First-principles data

| crystal | symmetry | method | remark | result |
|---|---|---|---|---|
| ordered Mg0.2Hg0.8S | No. 119 | r2SCAN + SOC | The undoped crystal's own electrons and holes change the coefficient by 10 μV/K or more up to 10¹⁹ per cm³ at 600 K and up to 10¹⁹ at 900 K, and the second set's often at heavier doping and lower temperature too. Those values, of which some even have their sign reversed, hang on the gap, and on giving electrons and holes the same relaxation time. r2SCAN usually makes a gap too narrow. HSE06 gives these bands a gap of 0.94 eV | number density of carriers of each sign without doping at 300 K 3.8e+15 cm^-3; number density of carriers of each sign without doping at 600 K 4.4e+17 cm^-3; number density of carriers of each sign without doping at 900 K 2.9e+18 cm^-3 |
| Y2ScIn3Se6 | No. 12 | HSE06 + SOC | - | number density of carriers of each sign without doping at 600 K 6e+15 cm^-3; number density of carriers of each sign without doping at 900 K 2.5e+17 cm^-3 |
| KPt2Se3 | No. 166 | r2SCAN + SOC | The undoped crystal's own electrons and holes change the coefficient by 10 μV/K or more up to 10¹⁹ per cm³ at 900 K, and the second set's often at heavier doping and lower temperature too. Those values, of which some even have their sign reversed, hang on the gap, and on giving electrons and holes the same relaxation time. r2SCAN usually makes a gap too narrow. HSE06 gives these bands a gap of 1.44 eV | number density of carriers of each sign without doping at 600 K 2.1e+16 cm^-3; number density of carriers of each sign without doping at 900 K 8.2e+17 cm^-3 |
| trigonal BaSi2 | - | HSE06 + SOC | - | number density of carriers of each sign without doping at 300 K 1.4e+21 cm^-3; number density of carriers of each sign without doping at 600 K 1.5e+21 cm^-3; number density of carriers of each sign without doping at 900 K 1.5e+21 cm^-3 |
| MgSc2HfN4 | No. 10 | r2SCAN + SOC | The undoped crystal's own electrons and holes change the coefficient by 10 μV/K or more up to 10¹⁸ per cm³ at 300 K, up to 10²⁰ at 600 K and up to 10²⁰ at 900 K, and the second set's often at heavier doping and lower temperature too. Those values, of which some even have their sign reversed, hang on the gap, and on giving electrons and holes the same relaxation time. r2SCAN usually makes a gap too narrow. HSE06 gives these bands a gap of 0.72 eV | number density of carriers of each sign without doping at 300 K 5.9e+17 cm^-3; number density of carriers of each sign without doping at 600 K 8.4e+18 cm^-3; number density of carriers of each sign without doping at 900 K 2.8e+19 cm^-3 |
| ZnGeAsP | No. 160 | r2SCAN + SOC | The undoped crystal's own electrons and holes change the coefficient by 10 μV/K or more up to 10²⁰ per cm³ at 300 K, up to 10²⁰ at 600 K and up to 10²⁰ at 900 K, and the second set's often at heavier doping and lower temperature too. Those values, of which some even have their sign reversed, hang on the overlap, and on giving electrons and holes the same relaxation time. r2SCAN can close a real gap. HSE06 gives these bands a gap of 0.04 eV | number density of carriers of each sign without doping at 300 K 2.1e+19 cm^-3; number density of carriers of each sign without doping at 600 K 5.6e+19 cm^-3; number density of carriers of each sign without doping at 900 K 1e+20 cm^-3 |
| Cu3TaTe3Se | No. 160 | HSE06 + SOC | - | number density of carriers of each sign without doping at 900 K 5.8e+15 cm^-3 |
| ordered Mg0.5Hg0.5Se | No. 31 | r2SCAN + SOC | The undoped crystal's own electrons and holes change the coefficient by 10 μV/K or more up to 10¹⁸ per cm³ at 900 K, and the second set's often at heavier doping and lower temperature too. Those values hang on the gap, and on giving electrons and holes the same relaxation time. r2SCAN usually makes a gap too narrow. HSE06 gives these bands a gap of 1.28 eV | number density of carriers of each sign without doping at 600 K 4.5e+15 cm^-3; number density of carriers of each sign without doping at 900 K 1.4e+17 cm^-3 |
| Ba2AuAs | No. 225 | r2SCAN + SOC | The undoped crystal's own electrons and holes change the coefficient by 10 μV/K or more up to 10¹⁸ per cm³ at 600 K and up to 10¹⁹ at 900 K, and the second set's often at heavier doping and lower temperature too. Those values hang on the gap, and on giving electrons and holes the same relaxation time. r2SCAN usually makes a gap too narrow. HSE06 gives these bands a gap of 0.86 eV | number density of carriers of each sign without doping at 600 K 5.9e+16 cm^-3; number density of carriers of each sign without doping at 900 K 1.5e+18 cm^-3 |
| Ag2InGaTe2Se2 | No. 5 | r2SCAN + SOC | The undoped crystal's own electrons and holes change the coefficient by 10 μV/K or more up to 10¹⁸ per cm³ at 600 K and up to 10¹⁹ at 900 K, and the second set's often at heavier doping and lower temperature too. Those values, of which some even have their sign reversed, hang on the gap, and on giving electrons and holes the same relaxation time. r2SCAN usually makes a gap too narrow. HSE06 gives these bands a gap of 0.99 eV | number density of carriers of each sign without doping at 300 K 7e+13 cm^-3; number density of carriers of each sign without doping at 600 K 5.2e+16 cm^-3; number density of carriers of each sign without doping at 900 K 6.8e+17 cm^-3 |
| zincblende HgSe | - | HSE06 + SOC | - | number density of carriers of each sign without doping at 300 K 1.3e+18 cm^-3; number density of carriers of each sign without doping at 600 K 4.4e+18 cm^-3; number density of carriers of each sign without doping at 900 K 9.5e+18 cm^-3 |
| Ba2Ag2AsP | No. 187 | HSE06 + SOC | - | number density of carriers of each sign without doping at 600 K 3e+16 cm^-3; number density of carriers of each sign without doping at 900 K 7.7e+17 cm^-3 |
| CuAlOSe | No. 129 | HSE06 + SOC | - | number density of carriers of each sign without doping at 300 K 2.6e+20 cm^-3; number density of carriers of each sign without doping at 600 K 3.4e+20 cm^-3; number density of carriers of each sign without doping at 900 K 4.5e+20 cm^-3 |
| Hf2Ru3Sb2 | R3m | r2SCAN + SOC | The undoped crystal's own electrons and holes change the coefficient by 10 μV/K or more up to 10¹⁸ per cm³ at 600 K and up to 10¹⁹ at 900 K, and the second set's often at heavier doping and lower temperature too. Those values hang on the gap, and on giving electrons and holes the same relaxation time. HSE06 gives these bands a gap of 1.05 eV | number density of carriers of each sign without doping at 600 K 5e+17 cm^-3; number density of carriers of each sign without doping at 900 K 8.6e+18 cm^-3 |
| Sb3AsTe6 | No. 11 | r2SCAN + SOC | The undoped crystal's own electrons and holes change the coefficient by 10 μV/K or more up to 10¹⁹ per cm³ at 300 K, up to 10²⁰ at 600 K and up to 10²⁰ at 900 K, and the second set's often at heavier doping and lower temperature too. Those values, of which some even have their sign reversed, hang on the gap, and on giving electrons and holes the same relaxation time. r2SCAN usually makes a gap too narrow. HSE06 gives these bands a gap of 0.28 eV | number density of carriers of each sign without doping at 300 K 1.4e+18 cm^-3; number density of carriers of each sign without doping at 600 K 1.6e+19 cm^-3; number density of carriers of each sign without doping at 900 K 5.3e+19 cm^-3 |
| Hf2TiS6 | No. 12 | HSE06 + SOC | - | number density of carriers of each sign without doping at 600 K 9.4e+14 cm^-3; number density of carriers of each sign without doping at 900 K 1.1e+17 cm^-3 |
| IrSF | P3m1 | r2SCAN + SOC | The undoped crystal's own electrons and holes change the coefficient by 10 μV/K or more up to 10¹⁸ per cm³ at 900 K, and the second set's often at heavier doping and lower temperature too. Those values hang on the gap, and on giving electrons and holes the same relaxation time. r2SCAN usually makes a gap too narrow. HSE06 gives these bands a gap of 1.90 eV | number density of carriers of each sign without doping at 600 K 4.1e+15 cm^-3; number density of carriers of each sign without doping at 900 K 3.4e+17 cm^-3 |
| AuGaO2 | No. 166 | HSE06 + SOC | - | number density of carriers of each sign without doping at 600 K 7.1e+15 cm^-3; number density of carriers of each sign without doping at 900 K 3.1e+17 cm^-3 |
| RbBa4Sb3O | No. 140 | r2SCAN + SOC | The undoped crystal's own electrons and holes change the coefficient by 10 μV/K or more up to 10¹⁸ per cm³ at 900 K, and the second set's often at heavier doping and lower temperature too. Those values hang on the gap, and on giving electrons and holes the same relaxation time. r2SCAN usually makes a gap too narrow. HSE06 gives these bands a gap of 1.51 eV | number density of carriers of each sign without doping at 600 K 6e+15 cm^-3; number density of carriers of each sign without doping at 900 K 4.5e+17 cm^-3 |
| RhSi3P3 | P21 | r2SCAN + SOC | - | number density of carriers of each sign without doping at 900 K 5.1e+16 cm^-3 |
| YIrSi3 | No. 107 | r2SCAN + SOC | The undoped crystal's own electrons and holes change the coefficient by 10 μV/K or more up to 10²¹ per cm³ at 300 K, up to 10²¹ at 600 K and up to 10²¹ at 900 K, and the second set's often at heavier doping and lower temperature too. Those values hang on the overlap, and on giving electrons and holes the same relaxation time. HSE06 gives these bands no gap | number density of carriers of each sign without doping at 300 K 3.4e+21 cm^-3; number density of carriers of each sign without doping at 600 K 3.4e+21 cm^-3; number density of carriers of each sign without doping at 900 K 3.5e+21 cm^-3 |
| kesterite AgCuZnSnSe4 | - | r2SCAN + SOC | The undoped crystal's own electrons and holes change the coefficient by 10 μV/K or more up to 10¹⁸ per cm³ at 300 K, up to 10¹⁹ at 600 K and up to 10²⁰ at 900 K, and the second set's often at heavier doping and lower temperature too. Those values, of which some even have their sign reversed, hang on the gap, and on giving electrons and holes the same relaxation time. r2SCAN usually makes a gap too narrow. HSE06 gives these bands a gap of 0.75 eV | number density of carriers of each sign without doping at 300 K 2.3e+17 cm^-3; number density of carriers of each sign without doping at 600 K 2.5e+18 cm^-3; number density of carriers of each sign without doping at 900 K 1e+19 cm^-3 |
| paracostibite (CoSbS) | - | HSE06 + SOC | - | number density of carriers of each sign without doping at 900 K 1.4e+17 cm^-3 |
| Ag2BeGeO4 | I-4 | r2SCAN + SOC | The undoped crystal's own electrons and holes change the coefficient by 10 μV/K or more up to 10¹⁹ per cm³ at 900 K, and the second set's often at heavier doping and lower temperature too. Those values, of which some even have their sign reversed, hang on the gap, and on giving electrons and holes the same relaxation time. r2SCAN usually makes a gap too narrow. HSE06 gives these bands a gap of 2.16 eV | number density of carriers of each sign without doping at 600 K 1.2e+16 cm^-3; number density of carriers of each sign without doping at 900 K 5.8e+17 cm^-3 |